DFT results

DFT-LDA run on trigonal bismuth monotelluride (P-3m1), biaxial ε∥ = -1.2%, (0001) plane finished: calculated energy gap = 0.00 eV
GGA-PBEsol run on HfZr2SiO8 (I-42m) finished: direction-averaged hole mass mh (harmonic mean) = 1.981 m₀